Computed values

Formula  Symmetry  System  Theory  Remark  Result
In-Ga-O in the amorphous phase (In:Ga at. ratio 1:1)  -  O atom (neighbours Ga at 1.85 Å (which has 4 O), Ga at 1.86 Å (3 O), In at 2.19 Å (5 O); 2.88 Å from the defect) at an O vacancy (charge +1; the missing O was bonded to 3 Ga; nearest metals Ga at 1.8 Å, Ga at 2.0 Å, Ga at 2.5 Å, In at 3.4 Å and Ga at 3.9 Å)  DFT-r2SCAN  not checked against measurements; a learned potential made the glass; it may ionize in a larger cell; this form is never the stable one in HSE06  Fermi contact coupling A_iso of ¹⁷O -90.0 MHz; smallest-magnitude principal component of the oxygen-17 hyperfine interaction -82.0 MHz; intermediate-magnitude principal component of the oxygen-17 hyperfine interaction -82.0 MHz; ¹⁷O HFC tensor principal value of greatest magnitude -105 MHz
AlN(0001), with NH2 on three in four of the top Al atoms and NH3 on the rest  -  3-hexyne adsorbed, 1.00 nm² cell, gas at 10 Pa  transition-state theory on ωB97M-V//r2SCAN+rVV10  not checked against measurements; the polar slab has an unscreened field  log10 of the equilibrium fractional coverage of the molecular (non-dissociated) precursor state at 250 °C, ignoring its reactions -7.6
unimolecular decomposition of the isolated, weakly bound ClCO⁻ complex to CCl⁻ and atomic O  -  -  ωB97M-V//ωB97X-D3(BJ)  not checked against measurements  ΔE_diss(0 K) 9.52 eV
an antiparallel bilayer of SnS2 on GaSe in AbbA CbA stacking  -  sites lettered from the bottom, anions in capitals, strained to a common lattice  DFT (LDA)  not checked against measurements  vacuum-aligned VBM (upper-side vacuum) -6.041 eV; E_CBM − E_vac (top side) -5.468 eV
In-Zn-O in the amorphous phase (In:Zn at. ratio 1:1)  -  In atom (bonded to 6 O; 2.58 Å from the defect) at an O vacancy holding two H (charge +2; as one H on metal and a hydroxyl; the missing O was bonded to 2 In and 1 Zn; nearest metals Zn at 1.9 Å, In at 2.0 Å, In at 2.3 Å, In at 3.2 Å and In at 3.4 Å)  DFT-r2SCAN  not checked against measurements; a learned potential made the glass; without the cell's charged background, about 0.2 eV higher per unit of positive charge; with the core hole its sign may differ  initial-state indium 1s core-electron binding energy minus its mean value in the film without defects 0.12 eV; initial-state In 1s core-level shift (CLS) from the same atom's binding energy in the pristine structure -0.01 eV
diamond cubic Si  Fd-3m  interstitial Mn, charge +2, spin 5/2, about Td symmetry, nucleus: Si with 4 Si at 2.35 to 2.43 Å and 1 Mn at 2.48 Å, 2.48 Å from the atom with the most spin, mean of 4 alike  DD-PBE0 on HSE06 geometries  -  site spin magnetisation (Voronoi-cell integration) 0.077 electrons
SiH4/α-Al2O3(0001) (clean surface)  -  coverage 0.73 × 10¹⁴ cm⁻², molecular state  r2SCAN+rVV10  at best metastable, as a reacted form is lower in r2SCAN+rVV10  adsorption-induced deformation energy of the surface 0.10 eV; adsorbate distortion energy 0.07 eV; adsorbate-slab interaction energy, excluding deformation energies -0.71 eV; nonlocal dispersion contribution to the adsorption energy -0.17 eV; ΔZPVE upon adsorption 0.07 eV; highest-frequency harmonic mode of the adsorbate 2307 cm^-1
reaction of [Ge(OH)5]⁻ with H2O2 in water to give [Ge(HO2)(OH)4]⁻ and H2O  -  ligand, in any protonation state: peroxide  PBE0-D3(BJ)/SMD//B3LYP-D4 with no outer waters  not checked against measurements, and ωB97M-V/SMD's mean absolute error on binding constants is 8.1 log units  base-10 logarithm of the equilibrium constant at 25 °C 1.6
MoO2Cl2 adsorption on clean Ia-3 In2O3(111)  -  coverage 0.56 × 10¹⁴ cm⁻², molecular state  r2SCAN+rVV10  not checked against measurements; at best metastable, as a reacted form is lower in r2SCAN+rVV10  ΔE_ads (negative means binding) -1.99 eV
pristine Ru(0001)  -  Cl atom (bonded to 3 Ru of the surface) of reacted ClF3 (split into Cl (on Ru) and 3 × F (on Ru)), at a coverage of 0.99/nm²  PBEsol ΔSCF on r2SCAN+rVV10 geometries  its lab check passed, but had no case like this; other products may be lower  E_B(Cl 2p3/2) (E_F = 0, calibrated to one experimental line) 199.00 eV
a-SiO2 with an OH site density of 4.1 sites/nm²  -  reaction [C2H3O2]* + Ru(dmpd)2 → dmpd* + [C2H3O2]Ru(dmpd) (Ru(dmpd)2 = bis(2,4-dimethylpentadienyl)ruthenium) at a full inhibitor layer of acetic acid (bound by AcOH + OH* → C2H3O2* + H2O; 3.4 per nm²), less one molecule per cell,, 1.45 nm² surface unit cell  r2SCAN+rVV10  not checked against measurements; a higher saddle may lie on the way; a lower path may exist; from a constrained structure, not a true saddle; one patch of a glass that a learned potential made; the slab has a lower form  E_TS relative to the separated reactants 3.29 eV; energy barrier with respect to the adsorbed state 4.06 eV
gaseous BCl2(dmae)  -  name: dichloro(2-dimethylaminoethoxy)borane  B2GP-PLYP-D3(BJ)//ωB97X-D3(BJ)  not checked against measurements  vertical ionization potential 9.94 eV; IE_ad 9.26 eV